Calculated properties

[DFT-HSE06] N-containing SiO₂ on Si(001), Si dangling bond (backed by three Si, a model of the Pb1 centre) near the interface, at a depth of 0.6 Å in the Si from interface 2 (remark: one site in one model; one charge is only metastable; this method failed its lab check): Et − Ev (+1/0), Si = -0.12 eV